1. amorphous phase of In-Ga-Zn-O with 1:4:1 cation stoichiometry, Ga atom (bonded to 4 O; 3.08 Å from the defect) at an O vacancy with one H 2.0 Å away (charge -1; as H on metal; the missing O was bonded to 1 In and 2 Ga; the metals nearest to the vacant site are Ga at 1.5 Å, In at 1.6 Å, Ga at 2.3 Å, Ga at 3.3 Å and Zn at 3.6 Å): HSE06 on r2SCAN geometries (remark: such values missed their lab check; a learned potential made the glass; metals trap two of the electrons, and in HSE06 such forms are almost never as stable as charge +1) ⁷¹Ga quadrupolar coupling constant C_Q 20.4 MHz